Calculated properties

Q: What does r2SCAN+SOC give for Au<sub>2</sub>AgCuIn (11-20) [R3m, No. 160] (slab thickness = 8.9 Å)?
A: The electron work function is 4.38 eV.

Task: estimate the TM result for Sc3Zr [P-6m2].
Answer: DOS near E<sub>F</sub> (about ±0.2 eV) 1.902 states/eV per atom and average Fermi velocity 1.973 10⁵ m/s

Task: estimate the r2SCAN+D3(BJ)-ATM result for a neutral O vacancy (site 2 of 4) in TiRu3O8 [P2/m] (48-atom cell).
Answer: DOS near E<sub>F</sub> (about ±0.4 eV) 0.538 states/eV per atom

Q: What does rMS-RPBEl give for ordered Ta<sub>0.8</sub>Nb<sub>0.2</sub> (001) [I4/m, No. 87] (slab thickness = 11.5 Å)?
A: The DOS near E<sub>F</sub> (about ±0.2 eV) is 1.079 states/eV per atom.